First-principles data

1. bare Ru(0001) slab, reaction Ru(EtCp)2 → C14H17Ru* + H* (by C-H scission; Ru(EtCp)2 = bis(ethylcyclopentadienyl)ruthenium) at a full inhibitor layer of methanesulfonic acid (bound by MeSO3H → CH3SO3* + ½ H2; 5.7 per nm²), supercell area of 1.57 nm²: optB88-vdW//r2SCAN+rVV10 (remark: not checked against measurements; includes a rearrangement of the surface; the inhibitors move aside, over an unknown barrier) reaction energy (from the separated reactants to the adsorbed products) 0.52 eV